With HISS, we obtain for a Ge dangling bond (backed by three Ge) near the interface of GeO2 on Ge(001) (1.5 Å into the Ge from interface 2, total charge 0, reaction: Ge-H + H′2 → Ge-H′ + HH′) (remark: one path at one site in one model; more than one step, with one saddle converged; not checked against measurements) an energy of the activated complex (ref. charge-neutral passivated site alone and free H2) of 2.45 eV.